First-principles data

boron arsenide [F-43m], uniaxial tension along [111] superimposed on a constant hydrostatic pressure of 4 GPa, other stress components relaxed, stress and strain relative to the hydrostatic state | DFT (r2SCAN) | tensile stress (true) at 15% extension: 32.7 GPa | tensile stress (true) at 17.5% extension: 32.3 GPa | tensile stress (true) at 20% extension: 28.3 GPa
CuI [F-43m], in tension along [110], other stresses relaxed | RPBE | tensile stress (true) at 15% extension: 3.36 GPa